{"formula": "β-phase Si3N4 (0001) surface with areal densities of 6.0 NH2/nm² and 6.0 NH/nm²", "case": "band of the symmetric N-H stretch of weakly hydrogen-bonded NH2 bonded to Si (7 modes per cell) at the reacting site before the step N-H* + MoCl5 → N-MoCl4* + HCl, 1.5 nm² per periodic cell", "xc": "rev-vdW-DF2", "mean length of the bonds involved in the stretch [Å]": 1.021}
{"formula": "α-cristobalite SiO2(101) with a single-silanol density of 4.9 nm⁻²", "case": "band of the C-H stretch of CH bonded to two C and Ru (4 modes per cell) at the reacting site after the step O-H* + Ru(EtCp)(dmpd) → O-Ru(EtCp)* + Hdmpd (dmpd = 2,4-dimethylpentadienyl), 1.6 nm² per periodic cell", "xc": "rev-vdW-DF2", "remark": "the product may have lower forms", "mean length of the bonds involved in the stretch [Å]": 1.091}
{"formula": "(2×1) reconstruction of clean Si(001)", "case": "band of the Si-Si stretch of SiH2 bonded to two Si (mixed with the motion of the slab's own bonds; Si-Si stretch of SiH2 bonded to Si; one mode per cell) at the reacting site after the step Si2H6(g) → Si2H5* + H* (at the two atoms of one dimer (bare Si and bare Si)), 2.4 nm² per periodic cell", "xc": "GGA-PBEsol", "remark": "the product may have lower forms", "mean length of the bonds involved in the stretch [Å]": 2.344}
{"formula": "uncovered (0001) face of ruthenium", "case": "band of the symmetric Ru-F stretch of F bonded to three Ru (one mode per cell) at the reacting site before the step F* + H* → HF (earlier: HF dissociates at a bond to H), 1.0 nm² per periodic cell", "xc": "GGA-PBEsol", "mean length of the bonds involved in the stretch [Å]": 2.238}